First-principles data

With DFT (r2SCAN), we obtain for a Rh(Co) center in D019 Co₃Mo (sublattice concentration 1/18) an electronic DOS in a window of about ±0.4 eV centered on the Fermi energy of 0.713 states/eV per atom, a degree of spin polarisation around EF of 1.42 %, a total magnetic moment per cell of 11.63 μ_B and a largest local spin magnetic moment μ_spin of 0.970 μ_B.